compound; symmetry; case; method; remark; result
enargite-type Cu₃SbS₄; -; Be at the Cu position (Be_Cu) (site 2 of 2), site fraction 1/12; PET-OMat-S (machine-learned potential); -; substitution energy E_sub -1.1 eV
(1 0 0) Rh₃FeSc₄ surface; I4/mmm, no. 139; 11.2 Å thick film; HSE06; -; calculated band gap Eg 0.0 eV
Mn₂CrSrF₈; Cmmm, no. 65; -; r2SCAN; not the ground state; CBM effective mass 0.58 m_0
AgNiCo₂; I4/mmm, no. 139; Au at the Co position (Au_Co), site fraction 1/18; r2SCAN; -; substitution energy E_sub 0.0 eV
Sn₄CuAu₂Co; P3m1, no. 156; -; PBEsol; -; "single-crystal elastic constant C33 162.3 GPa; single-crystal elastic constant C44 54.75 GPa; Poisson's ratio from the Hill-averaged bulk and shear moduli 0.344; longitudinal sound velocity vl (polycrystalline) 3.817 km s⁻¹; speed of sound (shear waves, polycrystal) 1.859 km s⁻¹; ΘD (elastic) 230.3 K"
(0 1 0) GaAg₂Sr₂ surface; C2/c, no. 15; 12.1 Å thick film; optB88-vdW; doubtful: it includes the strain energy of another functional's geometry; surface energy γ 1.0 J m⁻²
Ge₂SiC; R3m, no. 160; S at the C position (S_C), 25% S doping; r2SCAN; -; "unit-cell edge length a 3.761 Å; lattice constant c 17.50 Å; avg. dopant–NN distance 2.157 Å; atomic volume change ΔΩ/Ω0 8.813 %"
TaRb₂CsS₂Se₂; Fmm2, no. 42; -; r2SCAN; -; "speed of sound (shear waves, polycrystal) 1.349 km s⁻¹; ΘD (elastic) 135.4 K"
(112̄0) HgCaO₂ surface; R3̄m, no. 166; 7.1 Å thick film; r2SCAN+SOC; -; electron affinity 2.3 eV
RhCaGe₂; C2/m, no. 12; -; r2SCAN+SOC; -; density of states within about 0.4 eV of the Fermi energy 0.472 states/eV per atom
(0 0 1) Rh₈ZrSb₂ surface; Immm, no. 71; 6.1 Å thick film; r2SCAN+SOC; -; E_vac − EF 4.8 eV
Ga₄TeSe₃; P2₁/m, no. 11; neutral antisite Se on the Ga sublattice (Se_Ga) (site 1 of 4), relative to the pure elements, supercell of 32 atoms; vdW-DF2; doubtful: it includes the strain energy of another functional's geometry; E_form 2.5 eV
GaMn; R3̄m, no. 166; Ti at the Mn position (Ti_Mn) (site 1 of 3), site fraction 1/13; r2SCAN; doubtful; substitution energy E_sub -0.5 eV
NiRu₂Lu₃; P4/mmm, no. 123; -; PET-OMat-S (machine-learned potential); -; bulk elastic modulus 114 GPa
Ga₆P₃AsSb₂; P3m1, no. 156; neutral vacant Sb site (Va_Sb) (site 2 of 2), 36-atom simulation cell; PBEsol; doubtful: two programs disagree under PBEsol; total spin moment ms of the cell 0.344 μ_B
antifluorite potassium hexabromoiridate; -; neutral vacant Ir site (Va_Ir), relative to the pure elements, supercell of 36 atoms; PBEsol; -; E_form 4.4 eV